formula & case & functional & remark & result \\
\hline
amorphous Ga-Zn mixed oxide with a molar Ga-to-Zn ratio of 5:1 & Ga atom (bonded to 4 O; 3.34 Å from the defect) at an O vacancy holding one H (charge -1; as H on metal; the missing O was bonded to 3 Ga; nearest metals Ga at 1.6 Å, Ga at 1.7 Å, Ga at 2.2 Å, Ga at 3.2 Å and Ga at 3.3 Å) & LAK on r2SCAN geometries & such values missed their lab check; a learned potential made the glass; metals trap two of the electrons & quadrupole coupling C_Q of ⁷¹Ga 16.9 MHz \\
amorphous Ga$_2$O$_3$ & O atom (bonded to 3 Ga; 2.23 Å from the defect) at an O vacancy (charge +2; the missing O was bonded to 3 Ga; nearest metals Ga at 2.2 Å, Ga at 2.5 Å, Ga at 2.5 Å, Ga at 3.0 Å and Ga at 3.6 Å) & HSE06 on r2SCAN geometries & such values missed their lab check; a learned potential made the glass & quadrupole coupling C_Q of ¹⁷O 6.96 MHz \\
Si$_{0.5}$Ge$_{0.5}$(100), with OH on each dimer's Si and H on its Ge, on alternate sides of the row & reaction O-H* + SiH3(NiPr2) → O-SiH3* + HNiPr2 (first ligand exchange), 1.22 nm² surface cell & ωB97M-V//r2SCAN+rVV10 & r2SCAN+rVV10 missed its lab check on barriers; one random arrangement of the alloy & activation barrier (from the adsorbed state) 0.45 eV; transition-state energy (relative to the separated reactants) -0.31 eV; reverse barrier (from the adsorbed products) 0.97 eV; overall barrier (largest rise from any state to a later one, desorption included) 0.45 eV \\
α-Al$_2$O$_3$(0001) hydroxylated to 15.3 bridging OH/nm² & reaction O-H* + SiH3Me → O-SiH2Me* + H2 (first ligand exchange), 1.37 nm² supercell & r2SCAN+rVV10 & - & zero-point correction to the activation barrier (from the adsorbed state) -0.12 eV; zero-point correction to the transition-state energy (relative to the separated reactants) -0.08 eV; zero-point correction to the adsorption energy before reaction 0.04 eV; zero-point correction to the reaction energy (from the separated reactants to the separated products) -0.16 eV \\